Computed values

the gas-phase oxidative addition IrCl3 + SiH4 → IrH(SiH3)Cl3 was studied in PBE0-D3(BJ)//ωB97X-D3(BJ) (remark: the same calculation in ωB97M-V missed its lab check on activation energies; spin-contaminated; a lower saddle may exist; strong spin-orbit coupling is left out), where its 298 K enthalpy of the transition structure for elementary step 2 of 2 on the singlet PES relative to infinitely separated reactants equals -95.6 kJ/mol.

Within scalar-relativistic CCSD(T), an isolated pair of neutral V and Cu atoms (lowest electronic state found, head-on collision, by centre-of-mass energy) (remark: not checked against measurements) is found to have a distance of closest approach at 3000 eV of 0.3595 Å.

Within r²SCAN+rVV10, a C atom (in C3H9AlNO; bonded to H, O and 2 C) of the adsorbed product of the step N-AlMe(OiPr)* + NH3 → N-Al(NH2)(OiPr)* + CH4 (earlier: AlMe2(OiPr) monomer binds at N-H and loses Me as CH4) on AlN(10-10) with 1 ML of NH2 on Al and 1 ML of H on N (1 ML = one per top-layer atom of that element) (coverage 1.08 × 10¹⁴ cm⁻²) (remark: the product may have lower forms) is found to have a C–H bond length of 1.10 Å, a C–O bond length of 1.41 Å, a lower end of the C–C bond-length range of 1.52 Å, a length of the longest carbon–carbon bond of 1.53 Å and a height relative to the topmost heavy atom of the surface before adsorption of 2.2 Å.

Within r²SCAN+rVV10, the reaction SiH2Cl2(g) → SiH2Cl* + Cl* (dissociative adsorption; the two halves go to facing atoms of two dimer rows) at whichever two nearby dimer atoms give the lowest path (bare Ge and bare Ge) on clean Ge(001)-2×1, strained by +1.5% in its plane (2.64 nm² cell) (remark: this method missed its lab check on barriers) is found to have an Ea from the adsorbed state of 0.01 eV, an ETS − E(separated reactants) of -0.54 eV, a reverse barrier of 0.66 eV and a maximum uphill energy along the reaction pathway, from any state to any later one of 0.01 eV.

gallium-doped Hf0.5Zr0.5O2 in the polar Pca2_1 phase, Ga on 6.25% of cation sites with compensating V_O on 1.56% of O sites (film orientation (001), biaxial strain 0%, alloy model: one Hf15Zr15Ga2O63 SQS, domain state: single, tensor axes: 1 = long axis, 3 = P direction from the fluorite reference) was studied in DFT-PBEsol (remark: not checked against measurements), where its elastic constant C11 equals 330 GPa, its elastic constant C22 equals 375 GPa, its elastic constant C33 equals 380 GPa, its elastic constant C23 equals 129 GPa, its elastic constant C13 equals 105 GPa and its elastic constant C12 equals 133 GPa.

The reaction Mo(PhEt)2 → Mo(PhEt)* + PhEt* (Mo(PhEt)2 = bis(ethylbenzene)molybdenum) at a full inhibitor layer of acetic acid (bound by AcOH → C2H3O2* + ½ H2; 5.6 per nm²), less one molecule per cell, on pristine TiN(100) (10 Pa gas pressure, 1.78 nm² cell) was studied in transition-state theory on optB88-vdW//r²SCAN+rVV10 (remark: not checked against measurements; a by-product's leaving isn't counted; a spectator ligand has slipped on or left its metal; from a constrained structure, not a true saddle; with estimated vibrations), where its common logarithm of the net per-site reaction rate in s⁻¹ at 150 °C, competition from other reactions ignored equals -20.0, its common logarithm of the net per-site reaction rate in s⁻¹ at 250 °C, competition from other reactions ignored equals -16.4 and its common logarithm of the net per-site reaction rate in s⁻¹ at 350 °C, competition from other reactions ignored equals -14.0.

H at the Σ9 (111)/(-1-15)[1-10] ATGB of fcc Cu (area per solute atom of 1.00 nm²) was studied in DFT-r2SCAN (remark: not checked against measurements), where its segregation energy to the free surface from an interstitial site in bulk copper, solute left where cleavage leaves it (negative if bound) equals -0.74 eV.

Al(CH3)Cl2(ads) → AlCl2(ads) + CH3(ads) on Al3Ti(110) with Al termination was studied in harmonic transition-state theory on optB88-vdW//rev-vdW-DF2 (remark: the same calculation in rev-vdW-DF2 missed its lab check on barriers), where its log10 k_fwd (s⁻¹) at 200 °C equals 8.4, its log10 k_fwd (s⁻¹) at 300 °C equals 9.1, its log10 k_fwd (s⁻¹) at 400 °C equals 9.5, its log10(k_rev/s⁻¹) at 300 °C, per site at unit coverages equals 11.6 and its log10 of the reactive sticking coefficient at 300 °C equals 0.0.